First-principles data

When triclinic (Se₂S₂)(SO₃F)₂ (P-1) is calculated with HSE06+D3, the formation energy is -0.99 eV/atom.
When tetragonal Ga₂MoO₆ (P4₂/mnm) is calculated with r2SCAN, the formation energy is -2.01 eV/atom.
When cubic Cs₂InSnF₆ (Fm-3m) is calculated with PBEsol, the formation energy is -2.39 eV/atom.
We ran r2SCAN+D4 on monoclinic C₆H₈BN₃ (Cc) and found that its formation energy is -0.02 eV/atom.